α-cristobalite SiO2(101) with a trimethylsiloxy grafting density of 2.4 nm⁻² and 2.4 OH groups per nm², band of the symmetric C-H stretch of CH3 bonded to Si (the higher in wavenumber of 2 such; 2 modes per cell) at the reacting site after the step O-H* + HfCl4 → O-HfCl3* + HCl, simulation cell of 1.6 nm²
functional: DFT (PBEsol)
remark: not checked against measurements; one of several forms of this termination; the product may have lower forms
IR band intensity per simulation cell (electric field along the surface normal): 2.7 km/mol